Computed values

* rutile SnO2 (space group P42/mnm, #136), (001) plane strained biaxially by -1.6%: PBE+rVV10L directionally averaged hole effective mass (harmonic mean) 1.379 mₑ
* Rb4ICl3 (space group Pm-3m, #221): revPBE directionally averaged hole effective mass (harmonic mean) 1.277 mₑ
* HfSiC2 (space group P3m1), +1% uniaxial strain along [1-100]: rSCAN directionally averaged hole effective mass (harmonic mean) 1.344 mₑ, energy relative to the unstrained structure 0.884 meV per atom, axial stress under uniaxial loading (tensile positive) 2.231 GPa
* O3-NaRhO2 (space group R-3m): DFT-PBEsol (remark: doubtful) directionally averaged hole effective mass (harmonic mean) 4.139 mₑ